Calculations on the reaction Al(EtCp)I* → Al(EtCp)* + I* on Al/Ir-terminated IrAl(110) with harmonic transition-state theory on optB88-vdW//rev-vdW-DF2 (remark: the same calculation in rev-vdW-DF2 missed its lab check on barriers; the barrier may be far too high, as the path may not begin at the reactant's lowest pose; no saddle, as the path falls straight to the products) yield a log10(k1/s⁻¹), forward step, T = 200 °C of 10.1, a log10(k1/s⁻¹), forward step, T = 300 °C of 10.8, a log10(k1/s⁻¹), forward step, T = 400 °C of 11.3 and a log10 of the site-normalized backward rate constant in s⁻¹ at unit coverages, 300 °C of 7.2.
Calculations on a single gas-phase pair of neutral Mn and Fe atoms (lowest electronic state found, spin-unrestricted) with scalar-relativistic MP2 (remark: unlike r2SCAN's) yield an excess of α over β electrons at an interatomic distance of 1.2 Å of 1.
With B2GP-PLYP-D3(BJ)//ωB97X-D3(BJ), we obtain for the gas-phase dissociative electron attachment e⁻ + MgCl(NEt2) → Mg(NEt2)⁻ + Cl (remark: not checked against measurements) a thermodynamic threshold energy at 0 K of 3.90 eV.
With r²SCAN+rVV10//rev-vdW-DF2, we obtain for Al(CH3)Cl2 on Mo(321) (remark: the same calculation in rev-vdW-DF2 missed its lab check; some starts fell apart, so it may be short-lived) an adsorption energy, with more negative values meaning stronger binding of -3.49 eV and a formation energy w.r.t. Al(s) + CH4(g) + HCl(g) + H2(g) of -5.04 eV.
Calculations on charge-compensated Er-doped tetragonal ZrO2 (P42/nmc) with Er on 6.25% of cation sites and vacancies on 1.56% of O sites (clamped to the polar phase's (001) plane at 0% biaxial strain, in its own lowest orientation, one quasi-random Zr30Er2O63 cell) with DFT (LDA) (remark: not checked against measurements) yield a short lattice constant of the pseudocubic cell of 5.030 Å, an intermediate pseudocubic lattice parameter of 5.033 Å and a longest pseudocubic lattice parameter of 5.219 Å.
With scalar-relativistic Hartree-Fock, we obtain for a single gas-phase pair of neutral Cr and Ag atoms (lowest electronic state found, relative to the separate atoms) (remark: not checked against measurements) an energy relative to the separated atoms at R = 0.6 Å of 1021.9 eV, an energy relative to the separated atoms at R = 0.7 Å of 567.6 eV, an energy relative to the separated atoms at R = 0.8 Å of 332.9 eV, an energy relative to the separated atoms at R = 0.9 Å of 205.5 eV, an energy relative to the separated atoms at R = 1 Å of 131.7 eV and an energy relative to the separated atoms at R = 1.1 Å of 86.91 eV.
Calculations on a t-ZrO2 (001) slab in vacuum (P42/nmc, 8 cation layers) (indexed on a 3.6 × 3.6 × 5.2 Å cell, bare) with r²SCAN+rVV10 (remark: the same calculation in HSE06 missed its lab check; the k-mesh can miss a band edge) yield an ionisation energy from the bulk band edge (mean of both faces) of 8.15 eV.
With PBE0-D3(BJ), we obtain for the gas-phase reaction NbCl4(NEtMe) → NbCl4 + NEtMe a d_reactant(Nb-N), leaving ligand of 1.891 Å, a total WMBO to the leaving ligand of 1.27, a reciprocal of the compliance constant of the bond that breaks of 418 N/m, a q_Bader(LG), reactant (LG = leaving group) of -0.22 e and a vertical electronic dissociation energy (unrelaxed fragments) of 390 kJ mol⁻¹.
With transition-state theory on rev-vdW-DF2//r²SCAN+rVV10, we obtain for the reaction N-H* + Ru(EtCp)2 → N-Ru(EtCp)* + EtCpH (Ru(EtCp)2 = bis(ethylcyclopentadienyl)ruthenium) at a full inhibitor layer of 1,2,4-triazole (bound by triazole + NH2* → C2H2N3* + NH3; 3.4 per nm²) on amorphous Si3N4 with 4.3 NH2 and 4.3 NH per nm² (1.16 nm² cell, gas at 10 Pa) (remark: not checked against measurements; its edge-sharing tetrahedra may be unusually reactive; one patch of a glass that a learned potential made; the slab has a lower form; with estimated vibrations) a log10 of the net rate per site in s⁻¹ at 150 °C, ignoring competing reactions of -29.5, a log10 of the net rate per site in s⁻¹ at 250 °C, ignoring competing reactions of -24.2 and a log10 of the net rate per site in s⁻¹ at 350 °C, ignoring competing reactions of -20.5.
Calculations on an oxygen divacancy in hafnium(IV) oxide (Pca2_1, No. 29) (in its lowest form at each charge) with DD-r²SCAN (remark: not checked against measurements) yield a minimum eigenvalue of the elastic dipole tensor P(q = -2), electron chemical potential at the VBM (positive for a defect that expands the host) of -10.0 eV, an intermediate principal double-force moment of the defect (elastic dipole, positive = expansive), charge -2, Fermi level at the top of the valence band of 4.5 eV and an elastic dipole tensor, max. principal value (q = -2, EF at VBM, > 0 for expansion) of 6.1 eV.
With LAK on r²SCAN geometries, we obtain for an O atom (bonded to 3 In and 1 Zn; to 2 In and 1 Zn without the defect; 2.79 Å from the defect) at interstitial H (charge -1; as H on metal; nearest metals In at 1.8 Å, In at 2.8 Å, Ga at 3.0 Å, Zn at 3.2 Å and In at 3.3 Å) in low-density non-crystalline InGaZnO4 (mass density 5.24 g/cm³) (remark: such values missed their lab check; a learned potential made the glass; usually not the lowest form at this charge; includes a lasting rearrangement of the glass) an electric quadrupole coupling constant C_Q of the O-17 nucleus of 3.69 MHz.
With DFT-r2SCAN, we obtain for divanadium hydride (I4_1/amd, No. 141) (r2SCAN structure) a specific Sharvin conductance, (001) plane of 0.822 ×10¹⁵ S/m², a specific Sharvin conductance, (100) plane of 1.06 ×10¹⁵ S/m², a specific Sharvin conductance, (110) plane of 1.02 ×10¹⁵ S/m², a specific Sharvin conductance, (101) plane of 0.955 ×10¹⁵ S/m² and a specific Sharvin conductance, (111) plane of 0.986 ×10¹⁵ S/m².
Calculations on the gas-phase dissociative electron attachment e⁻ + MoCp2(OH)2 → MoCp(OH)2⁻ + Cp with ωB97M-V//ωB97X-D3(BJ) (remark: not checked against measurements) yield a thermodynamic threshold energy at 0 K of 1.54 eV.
With DFT-PBEsol, we obtain for the solute Ag on the (111) surface of platinum (Fm-3m, No. 225) (unreconstructed, with the B step (close-packed, with a triangular microfacet), on the vicinal (332) surface with terraces 12.8 Å wide, one Ag per 8.3 Å of step, with Ag in place of a top-layer Pt atom in the terrace's middle) (remark: converged only to about 0.04 eV) a work function minus that of the bare surface of -0.05 eV.
With r²SCAN+rVV10 with HSE06 band edges, we obtain for a Co interstitial in 3R-moly disulfide (R3m, No. 160) (remark: a lower state may be missing; a charge may not be stable) a zero-phonon energy for hole capture at a centre of charge 0 of 0.80 eV and a lattice relaxation energy for hole capture by the 0 charge state of 0.44 eV.
With rev-vdW-DF2//r²SCAN+rVV10, we obtain for the reaction Zr* + 4 F* + CH4(g) → Zr vacancy + ZrF3(CH3)(g) + HF(g) at a top Zr atom (originally bonded to 6 F) on beta-ZrF4 (100) (1.54 nm² cell) (remark: r2SCAN+rVV10 missed its lab check on which materials etch) an energy change of the overall reaction per etched atom of 4.90 eV.